First-principles data

According to PET-MAD-S 1.6 (machine-learned potential), Sc6As2PS3 (C2/m) has a transverse acoustic velocity v_T in polycrystalline form of 3.814 km s⁻¹ and an elastic Debye temperature θ_D of 472.4 K.
According to r2SCAN, Ga2B4As3Sb3 (#156) (remark: without LO-TO splitting) has a top zone-centre optical mode of 657 cm⁻¹.
At the LDA level, Li3NbS3Te (R3m) (remark: doubtful: it includes the strain energy of another functional's geometry) shows a formation energy of -1.03 eV/atom.
According to PBEsol, Sc2CdO4 (R3m) has a formation energy of -2.79 eV/atom.
According to r2SCAN+D3(BJ), MoSTe (#8) (uniaxial strain ε = +1.5% along [010]) has a cell length a of 13.82 Å, a lattice parameter b of 3.401 Å, a c of 10.05 Å, a mass density of 6.379 g/cc, an avg. NN distance r_NN of 2.502 Å and a shortest center-to-vertex distance in the Mo coordination polyhedron of 2.379 Å.
According to PBEsol, Sc2In2YN5 (#160) has an electron band mass of 0.55 m_0.
According to HSE06, KLi2Ag2NBr2 (R-3m) (remark: doubtful: it includes the strain energy of another functional's geometry) has a formation energy referenced to the R-3m phases of KLi4NBr2 and KAg4NBr2 of 15.71 meV atom⁻¹.
According to r2SCAN, MgCu2GeSe4 (#121) (uniaxial strain ε = +3% along [001]) has a frequency of the lowest Γ-point optical mode (negative values denote imaginary frequencies) of 62.03 cm⁻¹.
According to HSE06, AuLaO2 (R-3m) has a calculated band-gap energy of 3.78 eV.
According to r2SCAN, CaAgSn (#5) has a cell length a of 8.743 Å, a lattice parameter b of 8.357 Å, a c of 4.832 Å, a mass density of 6.020 g/cc, an avg. NN distance r_NN of 2.958 Å and an average nearest-neighbor distance around Ca (CN = 12) of 3.345 Å.
According to SevenNet-0 (machine-learned potential), Lu2AsTe (#160) has a Hill-averaged shear modulus G_H of 31.25 GPa, a Hill Young's modulus E_H of 81.49 GPa, a stiffness matrix element C11 of 107.4 GPa, a stiffness matrix element C12 of 44.93 GPa, a stiffness matrix element C13 of 49.74 GPa and a stiffness matrix element C33 of 120.5 GPa.
At the r2SCAN level, In3BN3P (#156) shows a cell length a of 3.448 Å, a c of 11.51 Å, a mass density of 5.997 g/cc, an avg. NN distance r_NN of 1.987 Å, a shortest center-to-vertex distance in the In coordination polyhedron of 2.132 Å and a maximum first-shell In–neighbour separation r_max of 2.152 Å.
At the r2SCAN level, Pd7Li (#225) shows a density of states N(E) averaged over approximately E_F ± 0.2 eV of 1.342 states/eV per atom.
At the HSE06 level, BaFe2C2 (I4/mmm) (remark: without LO-TO splitting) shows a top zone-centre optical mode of 608 cm⁻¹.
According to r2SCAN-L, Co2HfSi2 (#139) has a density of states N(E) averaged over approximately E_F ± 0.2 eV of 0.483 states/eV per atom.
At the PBEsol level, CaHfV2O8 (I-4m2) shows a cell volume per atom of 12.4 Å3/atom.